Compound	Space group	Case	Theory	Theoretical VBM–CBM gap [eV]
ScGaS3	P3m1	-	PBE+D3(BJ)	1.3
(100)-oriented ordered Ca0.5Sr0.5O2 surface	I422	film 4.9 angstroms in thickness	PBE0@PBE	5.0